PBEsol gives the (100) face of Pb4Se5Sn (#71) (6.4 Å thick) a specific surface energy of 0.57 J/m2.

HSE12 predicts that the (100) face of Bi2Ca2SSr2 (#139) (12.9 Å thick) (remark: doubtful: it includes the strain energy of another functional's geometry) has a specific surface energy of 0.61 J/m2.

PBEsol predicts that the (101) face of CoW2 (#140) (7.4 Å thick) has a specific surface energy of 3.72 J/m2.

r²SCAN gives the (101) face of CsCuF3 (#127) (11.7 Å thick) (remark: doubtful) a specific surface energy of 0.37 J/m2.

WC predicts that the (110) surface of Ba2Ca3Ag2 (C2/m) (8.4 Å film) (remark: doubtful: it includes the strain energy of another functional's geometry) has a specific surface energy of 0.53 J/m2.

r²SCAN predicts that the (110) face of inverse Heusler CoMn2Sb (8.3 Å thick) (remark: doubtful: it includes the strain energy of another functional's geometry) has a specific surface energy of 0.27 J/m2.

MACE-MPA-0 (machine-learned potential) predicts that the (110) face of Al5CoNiRu3 (#99) (8.3 Å thick) has a specific surface energy of 2.08 J/m2.

LDA gives the (110) face of SnTe3 (#129) (9.3 Å thick) a specific surface energy of 0.31 J/m2.

MEAM (force field) predicts that the (110) face of Ni3Pd (#123) (7.3 Å thick) has a specific surface energy of 1.83 J/m2.

HSE06 gives the (010) face of AsBi2La4N2 (#12) (4.2 Å thick) (remark: doubtful: it includes the strain energy of another functional's geometry) a specific surface energy of 0.67 J/m2.

WC gives the (010) surface of LaYCo2 (Amm2) (8.0 Å film) (remark: doubtful: it includes the strain energy of another functional's geometry) a specific surface energy of 1.47 J/m2.

PBEsol gives the (100) face of PtS4Y5 (#139) (3.9 Å thick) a specific surface energy of 1.24 J/m2.

PET-OMat-S (machine-learned potential) predicts that the (010) face of CeRuSn (#12) (9.5 Å thick) has a specific surface energy of 0.96 J/m2.

PBEsol gives the (100) face of AsGa3NSb (#44) (11.2 Å thick) a specific surface energy of 0.33 J/m2.

HISS gives the (11-20) face of Co4Ga3Mg (#166) (4.0 Å thick) (remark: doubtful: it includes the strain energy of another functional's geometry) a specific surface energy of 0.28 J/m2.

optPBE-vdW gives the (110) face of CuIn3 (#11) (3.5 Å thick) (remark: doubtful: it includes the strain energy of another functional's geometry) a specific surface energy of 0.58 J/m2.